Simulation summary

Task: estimate the r2SCAN+rVV10 result for GeNiSb in P21/c, No. 14.
Answer: mass density 7.87 g cm⁻³, decomposition energy ΔEd (compound minus competing phases) 43 meV atom⁻¹, cohesive energy of the solid 4.06 eV/atom and density of states at the Fermi level 0.18 per eV per atom